First-principles data

When monoclinic C7H7CuNO6 (space group C2/c, #15) is calculated with hybrid DFT (HSE06), the max abs(m) in Cu atomic spheres is 0.78 μ_B.
When trigonal Ba3Ta2VO9 (space group P-3m1, #164) is calculated with hybrid DFT (HSE06), the max abs(m) in V atomic spheres is 2.13 μ_B.
We ran hybrid DFT (HSE06) on triclinic C14H14CuN4O6 (space group P-1, #2) and found that its max abs(m) in Cu atomic spheres is 0.78 μ_B.
When monoclinic NiMnP2O7 (space group C2, #5) is calculated with hybrid DFT (HSE06), the max abs(m) in Mn atomic spheres is 4.25 μ_B and the max abs(m) in Ni atomic spheres is 1.76 μ_B.
We ran hybrid DFT (HSE06) on triclinic SrCa7Mn5Ti3O23 (space group P1, #1) and found that its max abs(m) in Mn atomic spheres is 3.23 μ_B.
When Nb3IBr7 (space group P3m1) is calculated with hybrid DFT (HSE06), the max abs(m) in Nb atomic spheres is 0.19 μ_B.
We ran hybrid DFT (HSE06) on Ra2FePuO6 (space group Fm-3m) and found that its max abs(m) in Fe atomic spheres is 4.04 μ_B and its max abs(m) in Pu atomic spheres is 3.02 μ_B.
We ran hybrid DFT (HSE06) on spinel Li2ZnMn3O8 and found that its max abs(m) in Mn atomic spheres is 2.59 μ_B. In the lab, LiZn0.5Mn1.5O4 (alloy, spinel) shows an ordered moment of 1.98 μB (powder, for Mn, 1.5 K, neutron diffraction).
We ran hybrid DFT (HSE06) on trigonal Rb3Fe2Cl9 (space group P-3m1, #164) and found that its max abs(m) in Fe atomic spheres is 4.02 μ_B and its max abs(m) in Cl atomic spheres is 0.14 μ_B.
We ran hybrid DFT (HSE06) on rhombohedral BaY(BO3)2 (space group R-3, #148) and found that its max abs(m) in O atomic spheres is 0.12 μ_B.
We ran hybrid DFT (HSE06) on monoclinic Cu3PdCl8 (space group C2/m, #12) and found that its max abs(m) in Cu atomic spheres is 0.66 μ_B and its max abs(m) in Cl atomic spheres is 0.14 μ_B.
We ran hybrid DFT (HSE06) on monoclinic C3H5F5N2O2V2 (space group P2_1, #4) and found that its max abs(m) in V atomic spheres is 0.73 μ_B and its max abs(m) in O atomic spheres is 0.12 μ_B.
When Sr3YFe2O9 (space group P-3m1) is calculated with hybrid DFT (HSE06), the max abs(m) in Fe atomic spheres is 3.18 μ_B.
We ran hybrid DFT (HSE06) on K3Zn2PtO6 (space group C2/m) and found that its max abs(m) in Pt atomic spheres is 0.33 μ_B and its max abs(m) in O atomic spheres is 0.10 μ_B.
When Fr2KCeF6 (space group Fm-3m) is calculated with hybrid DFT (HSE06), the max abs(m) in Ce atomic spheres is 0.93 μ_B.
When orthorhombic LiMg2HgF8 (space group Cmmm, #65) is calculated with hybrid DFT (HSE06), the max abs(m) in Hg atomic spheres is 0.36 μ_B and the max abs(m) in F atomic spheres is 0.16 μ_B.
We ran hybrid DFT (HSE06) on Mg2CrNb2O8 (space group C2/c) and found that its max abs(m) in Cr atomic spheres is 3.06 μ_B.
We ran hybrid DFT (HSE06) on orthorhombic FeScO2Cl2 (space group Pmm2, #25) and found that its max abs(m) in Fe atomic spheres is 3.98 μ_B, its max abs(m) in O atomic spheres is 0.19 μ_B and its max abs(m) in Cl atomic spheres is 0.17 μ_B.
We ran hybrid DFT (HSE06) on orthorhombic RbZnMoF6 (space group Imma, #74) and found that its max abs(m) in Mo atomic spheres is 1.74 μ_B.
When trigonal ordered Cs0.5Rb1.5OsO4 (space group P-3m1, #164) is calculated with hybrid DFT (HSE06), the max abs(m) in Os atomic spheres is 0.70 μ_B and the max abs(m) in O atomic spheres is 0.17 μ_B.
When triclinic Li6CuB4O10 (space group P1, #1) is calculated with hybrid DFT (HSE06), the max abs(m) in Cu atomic spheres is 0.75 μ_B.
When triclinic ordered Sr1.5Ca0.5NiWO6 (space group P1, #1) is calculated with hybrid DFT (HSE06), the max abs(m) in Ni atomic spheres is 1.73 μ_B.
When orthorhombic Ba3VO6 (space group Cmc2_1, #36) is calculated with hybrid DFT (HSE06), the max abs(m) in O atomic spheres is 0.52 μ_B.
When trigonal Sr3Mn2TcO9 (space group P-3m1, #164) is calculated with hybrid DFT (HSE06), the max abs(m) in Mn atomic spheres is 3.09 μ_B and the max abs(m) in Tc atomic spheres is 1.01 μ_B.